Computed values

With r²SCAN, we obtain for Bi_Si at the GaP/Si(001) heterointerface (1.69×10¹⁴ atoms/cm²) an energy relative to the main interface site (in place of Si, in the interior of Si) of -0.05 eV, an energy relative to the main interface site (in place of Si, in the seventh atomic layer of Si) of -0.05 eV, an energy relative to the main interface site (in place of Si, in the third atomic layer of Si) of 0.00 eV, an energy relative to the main interface site (in place of Si, in the second atomic layer of Si) of 0.00 eV and an energy relative to the main interface site (in place of Si, in the first atomic layer of Si) of 0.26 eV.